Calculated properties

We ran HSE06 on r2SCAN geometries on a Zn atom (bonded to 4 O; 2.34 Å from the defect) at an O vacancy holding one H (charge -1; as H on metal; the missing O was bonded to 1 In and 2 Ga; nearest metals Ga at 1.5 Å, Zn at 1.6 Å, Zn at 2.3 Å, Ga at 2.5 Å and Ga at 3.0 Å) in amorphous InGaZnO4 (remark: such values missed their lab check; a learned potential made the glass; metals trap two of the electrons, and in HSE06 such forms are almost never as stable as charge +1; the sign means little, as η is near 1) and found that its quadrupole coupling C_Q of ⁶⁷Zn is 30.1 MHz. When a Zn atom (bonded to 4 O at 1.93 to 2.02 Å) in amorphous In-Ga-Zn oxide (In:Ga:Zn = 1:3:2) (defect-free, quenched sample 7) is calculated with r2SCAN with semicore states (remark: such values missed their lab check; a learned potential made the glass), the quadrupole coupling C_Q of ⁶⁷Zn is 23.7 MHz. When a Zn atom (bonded to 4 O at 1.89 to 2.22 Å) in a-InZnO (In:Zn = 1:3) (sample 4, generated by quenching, no defect introduced) is calculated with r2SCAN meta-GGA (remark: such values missed their lab check; a learned potential made the glass), the quadrupole coupling C_Q of ⁶⁷Zn is 35.2 MHz and the field-gradient asymmetry η is 0.26. We ran r2SCAN meta-GGA on a Zn atom (bonded to 4 O; 3.14 Å from the defect) at an O vacancy holding one H (charge +1; as H on metal; the missing O was bonded to 1 Ga and 3 Zn; nearest metals Ga at 1.8 Å, Zn at 1.9 Å, Zn at 2.4 Å, Zn at 3.0 Å and Zn at 3.2 Å) in a-GaZnO (Ga:Zn = 1:2) (remark: such values missed their lab check; a learned potential made the glass) and found that its quadrupole coupling C_Q of ⁶⁷Zn is -24.5 MHz and its field-gradient asymmetry η is 0.84. When a Zn atom (bonded to 4 O at 1.96 to 2.12 Å) in amorphous InGaZnO_x (In/Ga/Zn molar ratio 2/1/1) (sample 6, generated by quenching, no defect introduced) is calculated with r2SCAN meta-GGA (remark: such values missed their lab check; a learned potential made the glass), the quadrupole coupling C_Q of ⁶⁷Zn is -24.0 MHz and the field-gradient asymmetry η is 0.66. We ran LAK on r2SCAN geometries on a Zn atom (bonded to 5 O; 3.99 Å from the defect) at an O vacancy (charge +2; the missing O was bonded to 4 Ga; nearest metals Ga at 1.9 Å, Ga at 2.1 Å, Ga at 2.2 Å, Ga at 2.4 Å and Ga at 3.6 Å) in a-GaZnO (Ga:Zn = 5:1) (remark: such values missed their lab check; a learned potential made the glass) and found that its quadrupole coupling C_Q of ⁶⁷Zn is 33.9 MHz. When a Zn atom (bonded to 4 O at 1.91 to 2.05 Å) in amorphous InGaZnO_x (In/Ga/Zn molar ratio 2/2/1) (sample 4, generated by quenching, no defect introduced) is calculated with LAK on r2SCAN geometries (remark: such values missed their lab check; a learned potential made the glass), the quadrupole coupling C_Q of ⁶⁷Zn is -18.0 MHz. When a Zn atom (bonded to 3 O; 2.72 Å from the defect) at an O vacancy (charge +2; the missing O was bonded to 4 Zn; nearest metals Zn at 2.2 Å, Zn at 2.3 Å, Zn at 2.5 Å, Zn at 2.6 Å and Zn at 2.7 Å) in amorphous In-Ga-Zn oxide (In:Ga:Zn = 1:3:6) is calculated with r2SCAN meta-GGA (remark: such values missed their lab check; a learned potential made the glass), the quadrupole coupling C_Q of ⁶⁷Zn is 50.3 MHz and the field-gradient asymmetry η is 0.52. When a Zn atom (neighbours O at 1.94, 1.99 and 2.05 Å; H at 1.59 Å; nearest metal Zn at 3.02 Å; 1.59 Å from the defect) at interstitial H (charge -1; as H on metal; nearest metals Zn at 1.6 Å, Zn at 1.7 Å, Ga at 2.8 Å, Zn at 3.3 Å and Ga at 3.3 Å) in amorphous InGaZnO_x (In/Ga/Zn molar ratio 2/1/2) is calculated with HSE06 on r2SCAN geometries (remark: such values missed their lab check; a learned potential made the glass; usually not the lowest form at this charge), the quadrupole coupling C_Q of ⁶⁷Zn is 19.5 MHz and the field-gradient asymmetry η is 0.67. When a Zn atom (bonded to 5 O; 3.77 Å from the defect) at an O vacancy holding one H (charge -1; as H on metal; the missing O was bonded to 1 In, 1 Ga and 2 Zn; nearest metals Zn at 2.0 Å, In at 2.1 Å, Zn at 2.3 Å, Ga at 2.4 Å and Zn at 2.9 Å) in amorphous In-Ga-Zn oxide (In:Ga:Zn = 5:1:6) is calculated with r2SCAN meta-GGA (remark: such values missed their lab check; a learned potential made the glass; it may ionize in a larger cell; metals trap two of the electrons, and in HSE06 such forms are almost never as stable as charge +1; the sign means little, as η is near 1), the quadrupole coupling C_Q of ⁶⁷Zn is -23.0 MHz and the field-gradient asymmetry η is 0.98. We ran r2SCAN meta-GGA on a Zn atom (bonded to 3 O; 3.36 Å from the defect) at an O vacancy holding one H (charge +1; as H on metal; the missing O was bonded to 1 In and 3 Zn; nearest metals Zn at 1.6 Å, Zn at 2.3 Å, In at 2.3 Å, Zn at 2.9 Å and Zn at 3.6 Å) in amorphous In-Zn oxide (In:Zn = 1:2) (remark: such values missed their lab check; a learned potential made the glass; includes a lasting rearrangement of the glass) and found that its quadrupole coupling C_Q of ⁶⁷Zn is 47.8 MHz and its field-gradient asymmetry η is 0.28. When a Zn atom (bonded to 4 O at 1.92 to 2.07 Å) in amorphous InGaZnO_x (In/Ga/Zn molar ratio 1/1/4) (sample 4, generated by quenching, no defect introduced) is calculated with r2SCAN with semicore states (remark: such values missed their lab check; a learned potential made the glass; the sign means little, as η is near 1), the quadrupole coupling C_Q of ⁶⁷Zn is -21.2 MHz.